{"formula": "amorphous InGaZnO4", "case": "Ga atom (bonded to 5 O; 3.56 Å from the defect) at an O vacancy (charge +2; the missing O was bonded to 1 In, 1 Ga and 2 Zn; nearest metals Ga at 2.0 Å, Zn at 2.1 Å, Zn at 2.2 Å, In at 2.4 Å and Ga at 3.5 Å)", "xc": "HSE06 on r2SCAN geometries", "remark": "such values missed their lab check; a learned potential made the glass", "C_Q (e²qQ/h) of ⁷¹Ga [MHz]": -18.1}
{"formula": "amorphous SiO2 with a free OH density of 1.4 nm⁻²", "case": "etch step (*O)3Si(OH) + HF(g) + H2O(g) → (*O)2SiF(OH) + *OH + H2O(g) (HF breaking the Si-O back bond, with H2O as the proton's relay), at the Si that starts bonded to O at 1.62, O at 1.63, O at 1.65 and O at 1.66 Å, whose 1.66 Å bond breaks, 1.45 nm² cell", "xc": "rev-vdW-DF2//r2SCAN+rVV10", "remark": "not checked against measurements; one patch of a glass that a learned potential made; one site of one small amorphous model; the surface is metastable, as it has a lower form", "reaction energy ΔE_r (free reactants to adsorbed products, desorption excluded) [eV]": -2.40}